Calculated properties

At the r2SCAN+rVV10 level, Mg₃NF₃(100) [Pm3̄m] covered by NaBr(100) [Fm3̄m], fit 2 shows a work of separation (WoS) of 0.310 J m⁻², a d_min (film–substrate) of 2.49 angstrom and an interface dipole barrier of 0.407 eV.

According to r2SCAN+rVV10, SiSe₂(010) [Ibam] covered by CaSe(100) [Fm3̄m] has a work of separation (WoS) of 0.356 J m⁻², a d_min (film–substrate) of 3.13 angstrom and an interface dipole barrier of 0.305 eV.

According to r2SCAN+rVV10, Sb(0001) on Ta2O5(111) (B-type pentoxide structure) (remark: this method failed a lab check: a work of adhesion's change between two substrates) has an interfacial cleavage energy of 0.320 J m⁻², a work of adhesion W_ad (at most 2γ_metal) of 0.320 J m⁻² and an equilibrium contact angle of 86.2 °.

At the r2SCAN+rVV10 level, Im-3m Fe(111) on P-3m1 CaO2H2(0001) (remark: this method failed a lab check: work of separation) shows a work of separation (WoS) of 1.01 J m⁻².

According to r2SCAN+rVV10, RbLuSe₂(0001) [R3̄m] covered by LiCl(100) [Fm3̄m] has a work of separation (WoS) of 0.144 J m⁻², a d_min (film–substrate) of 3.37 angstrom and an interface dipole barrier of 0.169 eV.

According to r2SCAN+rVV10, BaZrO₃(100) [Pm3̄m] covered by BaSnO₃(100) [Pm3̄m] has a work of separation (WoS) of 3.11 J m⁻², a d_min (film–substrate) of 2.03 angstrom and an interface dipole barrier of 1.89 eV.

According to r2SCAN+rVV10, ZnAs(010) [Pbca] covered by BeTe(100) [F4̄3m] has a work of separation (WoS) of 0.617 J m⁻², a d_min (film–substrate) of 2.20 angstrom and an interface dipole barrier of 0.521 eV.

At the r2SCAN+rVV10 level, Er₂O₂Se(0001) [P3̄m1] covered by BeO(112̄0) [P6₃mc] shows a work of separation (WoS) of 1.56 J m⁻², a d_min (film–substrate) of 1.63 angstrom and an interface dipole barrier of 0.561 eV.

At the r2SCAN+rVV10 level, Ru(0001) on a La₂SiO₅(100) substrate (remark: this method failed a lab check: a work of adhesion's change between two substrates) shows an interfacial cleavage energy of 1.09 J m⁻², a work of adhesion W_ad (at most 2γ_metal) of 1.09 J m⁻² and an equilibrium contact angle of 132 °.

According to r2SCAN+rVV10, I41/a CaWO4(001) on Fm-3m PbTe(100) has a work of separation (WoS) of 0.293 J m⁻², a d_min (film–substrate) of 2.93 angstrom and an interface dipole barrier of -0.0850 eV.

At the r2SCAN+rVV10 level, RbTmO₂(0001) [R3̄m] covered by InSe(0001) [R3m] shows a work of separation (WoS) of 0.274 J m⁻², a d_min (film–substrate) of 3.62 angstrom and an interface dipole barrier of 2.58 eV.

According to r2SCAN+rVV10, R-3m CdCl2(0001) on P-3m1 SrMg2As2(0001) has a work of separation (WoS) of 0.217 J m⁻², a d_min (film–substrate) of 3.06 angstrom and an interface dipole barrier of -0.0630 eV.

According to r2SCAN+rVV10, NbN(100) [Fm3̄m] covered by TiN(100) [Fm3̄m] has a work of separation (WoS) of 3.48 J m⁻², a d_min (film–substrate) of 2.12 angstrom and an interfacial contact potential of -0.285 eV.

At the r2SCAN+rVV10 level, Cm InGa3N4(010) [wurtzite (11-20)] on Fd-3m Si(100) shows a work of separation (WoS) of 2.42 J m⁻², a d_min (film–substrate) of 1.77 angstrom and an interface dipole barrier of -0.868 eV.

At the r2SCAN+rVV10 level, R-3m CdCl2(0001) on Fm-3m BaS(100) shows a work of separation (WoS) of 0.248 J m⁻², a d_min (film–substrate) of 3.54 angstrom and an interface dipole barrier of 0.00473 eV.

According to r2SCAN+rVV10, BaTiO₃(112̄0) [R3m] covered by AlAs(110) [F4̄3m], fit 2 has a work of separation (WoS) of 0.981 J m⁻², a d_min (film–substrate) of 1.74 angstrom and an interface dipole barrier of 0.431 eV.